Q: What does DFT (PBEsol) give for one W adatom on 0.25 ML S/Pt(111) (remark: not checked against measurements; it has partly or wholly broken a bond of the surface; the added element's arrangement is assumed)?
A: The lowest hopping diffusion barrier is 0.826 eV.

Q: What does r2SCAN+rVV10 give for a single Y adatom on Ni(111) (remark: this method missed its lab check on barriers)?
A: The lowest hopping diffusion barrier is 0.057 eV.